{"compound": "GaN", "system": "(B_Ga–F_i) defect complex, charge 0, spin 1/2, about Cs symmetry, nucleus: N with 3 Ga at 1.90 to 1.92 Å and 1 F at 2.00 Å, with the most spin", "method": "HSE06", "p-orbital spin population in the atom's PAW sphere [electrons]": 0.562}
{"compound": "Zr at the coincidence interface of Cu(111) with Ta-terminated rock-salt TaN(111)", "system": "one solute atom per 0.72 nm², matched at 13:9 surface cells, rotated by 13.9°, TaN strained by -2.3% and -2.3%", "method": "r²SCAN", "remark": "not checked against measurements; an idealized interface, with no sites tried inside the TaN; the partner has distorted", "ΔE_seg for the most stable segregation site, bulk Cu substitutional reference (negative = attractive) [eV]": -0.38}
{"compound": "borophosphosilicate glass with three B and two P to 14 Si (modelled as Si28B6P4O75)", "system": "reaction P-O + HCl → P-Cl + H-O of one molecule with one P-O bond, at one 1.57 Å bond picked for a low transition state, with the attacked P bonded to 4 O, and the leaving O to 1 P and 1 Si at an angle of 151° to the bond", "method": "transition-state theory on r2SCAN+rVV10", "remark": "not checked against measurements; the glass is a bond-switching model; other bonds change too; the highest of 3 saddles; no tunnelling or back reaction", "log10 of the pre-exponential factor in s⁻¹ at 25 °C, including the zero-point contribution": 11.7, "log10 of the pre-exponential factor in s⁻¹ at 400 °C, including the zero-point contribution": 12.0, "log10 of the pre-exponential factor in s⁻¹ at 900 °C, including the zero-point contribution": 12.1}
{"compound": "tetragonal Al3Nb", "space_group": "No. 139", "system": "one P atom captured by the Nb monovacancy, P at a site neighboring 8 Al", "method": "r²SCAN", "energy quantum of the softest of the three localised phosphorus vibrations with the host held fixed [meV]": 34, "second-lowest of the three local vibrational mode energies of P (host atoms fixed) [meV]": 34, "energy of the highest of the three local vibrational modes of P in a frozen host lattice [meV]": 38}
{"compound": "a-InGaZnO (In:Ga:Zn = 2:1:1)", "system": "O atom (bonded to 1 In, 1 Ga and 2 Zn at 1.88 to 2.23 Å), pristine, quenched model 8", "method": "LAK on r2SCAN geometries", "remark": "such values missed their lab check; a learned potential made the glass", "¹⁷O quadrupolar coupling constant C_Q [MHz]": 3.85}
{"compound": "wz-Al0.67Sc0.33N:Ca,Ti with 4.17% Ca and 4.17% Ti as percentages of all cation sites", "system": "zero external stress, random alloy modelled by one Al28Sc16Ti2Ca2N48 SQS", "method": "HSE06 on r2SCAN+rVV10 geometries", "remark": "this method missed its lab check", "theoretical VBM–CBM gap (counting any defect levels) [eV]": 3.71}
{"compound": "sapphire (Al2O3)", "system": "Mo_Al center, total spin moment of 0 μB in the +3 charge state and 1 μB in the +2 charge state", "method": "r²SCAN", "remark": "this method missed its lab check", "(3+/2+) level relative to the valence band maximum [eV]": 0.90, "(3+/2+) level's depth below the conduction band minimum [eV]": 6.25}
{"compound": "hexagonal La2O3", "space_group": "No. 164", "system": "C_O center, total spin moment of 0 μB in the +4 charge state and 1 μB in the +3 charge state, with a metastable structure in the +4 charge state", "method": "HSE06", "remark": "one charge is never the lowest (negative U); the host also self-traps holes; such energies were too low in their lab check", "vertical PL energy, valence band hole captured by the defect at q = +3 [eV]": 1.39, "vertical optical transition energy for hole ionization at q = +4 [eV]": 3.97}